amorphous Al2O3 with 7.2 OH per nm², reaction Mo(CO)6 → Mo(CO)5* + CO at a full inhibitor layer of 2,2,6,6-tetramethyl-3,5-heptanedione (enol) (bound by Hthd + OH* → C11H19O2* + H2O; 1.8 per nm²), less one molecule per cell,, 1.11 nm² cell | HSE06-D3(BJ)//r2SCAN+rVV10 (remark: not checked against measurements; one patch of a glass that a learned potential made; the slab has a lower form) | apparent activation energy relative to the separated reactants: 0.45 eV | Ea from the adsorbed state: 1.23 eV | ΔE_rxn (separated reactants → adsorbed products): -0.28 eV | overall energy change of reaction from isolated reactants to isolated products: -0.04 eV
pristine TiN(100), reaction [C2F3O2]* + Ru(EtCp)2 → EtCp* + [C2F3O2]Ru(EtCp)* (Ru(EtCp)2 = bis(ethylcyclopentadienyl)ruthenium) at a full inhibitor layer of CF3COOH (bound by CF3COOH → C2O2F3* + ½ H2; 5.6 per nm²), 1.78 nm² cell | optB88-vdW//r2SCAN+rVV10 (remark: not checked against measurements; from a constrained structure, not a true saddle) | apparent activation energy relative to the separated reactants: 6.88 eV | Ea from the adsorbed state: 7.91 eV
bare W(110), reaction [C2H3O2]* + Hf(NMe2)4 → NMe2* + [C2H3O2]Hf(NMe2)3* (Hf(NMe2)4 = tetrakis(dimethylamido)hafnium) at a full inhibitor layer of acetic acid (bound by AcOH → C2H3O2* + ½ H2; 7.4 per nm²), less one molecule per cell,, 1.48 nm² cell | rev-vdW-DF2//r2SCAN+rVV10 (remark: not checked against measurements; from a constrained structure, not a true saddle) | apparent activation energy relative to the separated reactants: 4.98 eV | Ea from the adsorbed state: 5.42 eV
bare Ru(0001), reaction [C6H17N2Si]* + Ti(NMe2)4 → NMe2* + [C6H17N2Si]Ti(NMe2)3* (Ti(NMe2)4 = tetrakis(dimethylamido)titanium) at a full inhibitor layer of bis(dimethylamino)dimethylsilane (bound by SiMe2(NMe2)2 → SiC6H17N2* + ½ H2; 1.9 per nm²), less one molecule per cell,, 1.57 nm² cell | optB88-vdW//r2SCAN+rVV10 (remark: not checked against measurements; from a constrained structure, not a true saddle) | apparent activation energy relative to the separated reactants: 1.38 eV | Ea from the adsorbed state: 2.71 eV
amorphous SiO2 with 4.1 OH per nm², reaction [C11H19O2]* + Hf(NMe2)4 → NMe2* + [C11H19O2]Hf(NMe2)3 (Hf(NMe2)4 = tetrakis(dimethylamido)hafnium) at a full inhibitor layer of 2,2,6,6-tetramethyl-3,5-heptanedione (enol) (bound by Hthd + OH* → C11H19O2* + H2O; 1.4 per nm²), 1.45 nm² cell | r2SCAN+rVV10 (remark: not checked against measurements; a higher saddle may lie on the way; one patch of a glass that a learned potential made; the reference layer relaxed to a lower form; the slab has a lower form) | apparent activation energy relative to the separated reactants: 2.33 eV | Ea from the adsorbed state: 3.23 eV
amorphous HfO2 with 6.7 OH per 100 Å² of surface, reaction [I]* + HfCl4 → Cl* + [I]HfCl3* at a full inhibitor layer of iodoethane (bound by EtI → C2H5* + I*; 1.7 per nm²), less one molecule per cell,, 1.19 nm² cell | r2SCAN+rVV10 (remark: not checked against measurements; one patch of a glass that a learned potential made) | apparent activation energy relative to the separated reactants: -0.34 eV | Ea from the adsorbed state: 2.16 eV | overall energy change of reaction from isolated reactants to isolated products: 0.16 eV
bare Mo(110), reaction MoCl5 → MoCl4* + Cl* at a full inhibitor layer of butanethiol (bound by BuSH → C4H9S* + ½ H2; 5.9 per nm²), 1.54 nm² cell | optB88-vdW//r2SCAN+rVV10 (remark: not checked against measurements; the inhibitors move aside, over an unknown barrier; the top may be a constrained point on the way into the layer) | apparent activation energy relative to the separated reactants: 0.48 eV
amorphous Si3N4 film surface with NH2 and NH site densities of 4.3 and 4.3 nm⁻², respectively, reaction N-H* + Hf(MeCp)2Me2 → N-Hf(MeCp)2Me* + CH4 (Hf(MeCp)2Me2 = dimethylbis(methylcyclopentadienyl)hafnium) at a full inhibitor layer of acetic acid (bound by AcOH + NH2* → C2H3O2* + NH3; 4.3 per nm²), 1.16 nm² cell | r2SCAN+rVV10 (remark: not checked against measurements; its edge-sharing tetrahedra may be unusually reactive; one patch of a glass that a learned potential made; the slab has a lower form) | apparent activation energy relative to the separated reactants: 1.63 eV | Ea from the adsorbed state: 2.56 eV | ΔETS, inhibited minus uninhibited surface, each at its best site: 1.52 eV
OH/H-terminated Si(100)-(2×1) (one of each per dimer, all OH on the same side of the dimer row), reaction O-H* + MoO2Cl2 → O-MoO2Cl* + HCl at a full inhibitor layer of (dimethylamino)trimethylsilane (bound by SiMe3(NMe2) + H* → SiC3H9* + C2H7N; 3.4 per nm²), less one molecule per cell,, 1.18 nm² cell | rev-vdW-DF2//r2SCAN+rVV10 (remark: not checked against measurements; an unconfirmed saddle) | apparent activation energy relative to the separated reactants: 0.17 eV | Ea from the adsorbed state: 0.83 eV | ΔETS, inhibited minus uninhibited surface, each at its best site: 0.31 eV
amorphous TiO2 with 4.1 OH per nm², reaction O-H* + MoCl5 → O-MoCl4* + HCl at a full inhibitor layer of (dimethylamino)trimethylsilane (bound by SiMe3(NMe2) + H* → SiC3H9* + C2H7N; 3.4 per nm²), less one molecule per cell,, 1.46 nm² cell | HSE06-D3(BJ)//r2SCAN+rVV10 (remark: not checked against measurements; one patch of a glass that a learned potential made) | apparent activation energy relative to the separated reactants: -0.31 eV | Ea from the adsorbed state: 0.76 eV | ΔETS, inhibited minus uninhibited surface, each at its best site: 0.81 eV | ΔE_rxn (separated reactants → adsorbed products): -1.68 eV | overall energy change of reaction from isolated reactants to isolated products: -1.36 eV
silicon (amorphous, hydrogenated, 10 at.% H, cell formula H12Si108), reaction Si-Si + NH3 → Si-NH2 + H-Si of one molecule with one Si-Si bond, at one 2.48 Å bond picked for a low transition state, with the attacked Si bonded to 1 H and 3 Si, and the leaving Si to 4 Si at angles of 101°, 118° and 126° to the bond | PBE0-D3(BJ) on r2SCAN+rVV10 geometries (remark: barely checked against measurements; a learned potential made the glass; some cells of the glass have a lower form; probably about 0.2 eV too low, to judge by coupled cluster on molecules; the highest of 2 saddles) | energy of the activated complex relative to the free gas and the bare glass: 0.23 eV
amorphous InGaZnO4, reaction Zn-O + H2O → Zn-OH + H-O of one molecule with one Zn-O bond, at one 1.89 Å bond picked as typical, with the attacked Zn bonded to 4 O, and the leaving O to 2 Ga and 1 Zn at angles of 114° and 128° to the bond | rev-vdW-DF2 on r2SCAN+rVV10 geometries (remark: barely checked against measurements; a learned potential made the glass; other bonds change too; probably about 0.2 eV too low, to judge by coupled cluster on molecules; the search is unsure in glasses with a metal; the attacked bond doesn't fully break) | energy of the activated complex relative to the free gas and the bare glass: 1.41 eV